{"formula": "the Σ9 (111)/(-1-15)[1-10] asymmetric tilt grain boundary in bcc W", "xc": "r2SCAN meta-GGA", "shortest W-W distance [Å]": 2.50}